compound, space group, system, method, remark, maximum zone-center phonon frequency (no LO-TO splitting) [cm-1]
LaCo2Al, R-3m, -, DFT-PBEsol, doubtful: it relaxed to a cell whose proportions differ from the given one's by over 8%; without LO-TO splitting, 375
Ga3Al2P3N2, R3m, -, DFT-PBEsol, without LO-TO splitting, 602
MgPtPd2, P4/mmm, (001) plane strained biaxially by +1%, DFT-PBEsol, without LO-TO splitting, 272
LaCoZnGa2, I-4m2, -, DFT-HSE06, without LO-TO splitting, 208
Cu2ZnHfS2Te2, Fmm2, at a pressure of 4 GPa, DFT-PBEsol, without LO-TO splitting, 380
KRbLaYTe4, P2/m, (001) plane strained biaxially by -0.8%, SOGGA, without LO-TO splitting, 168
TaFeNiAl, F-43m, using the TaFeIrAl cell parameters, PET-OMat-S (machine-learned potential), without LO-TO splitting, 262
Ga3NPSb, P3m1, -, PET-MAD-S 1.6 (machine-learned potential), without LO-TO splitting, 572